Computed values

r²SCAN gives an O atom (bonded to 2 Ga and 2 Zn; 2.61 Å from the defect) at an O vacancy (charge 0; the missing O was bonded to 1 In, 2 Ga and 1 Zn; nearest metals In at 1.2 Å, Ga at 1.7 Å, Ga at 2.3 Å, Zn at 2.6 Å and In at 3.6 Å) in amorphous InGaZnO4 (cooled at 270 K/ps) (remark: such values missed their lab check; a learned potential made the glass) a quadrupole coupling C_Q of ¹⁷O of 3.36 MHz and a field-gradient asymmetry η of 0.33.